compound, system, method, remark, "change in formation energy at a hydrostatic volume change of -1.5% (charge -1, Fermi level at the valence band top) [meV]", "change in formation energy at a hydrostatic volume change of +1.5% (charge -1, Fermi level at the valence band top) [meV]", "change in formation energy at -2% biaxial strain in the (001) plane in the most favourable orientation (charge -1, Fermi level at the valence band top) [meV]", "change in formation energy at +2% biaxial strain in the (001) plane in the most favourable orientation (charge -1, Fermi level at the valence band top) [meV]", "change in formation energy at -1% strain under uniaxial stress along [110] in the most favourable orientation (charge -1, Fermi level at the valence band top) [meV]", "change in formation energy at +1% strain under uniaxial stress along [110] in the most favourable orientation (charge -1, Fermi level at the valence band top) [meV]"
3C-silicon carbide, "carbon–aluminum complex (C_Si–Al_Si), energetically preferred configuration in each charge state", HSE06 hybrid DFT, not checked against measurements, -139, 132, -360, 43, -142, 6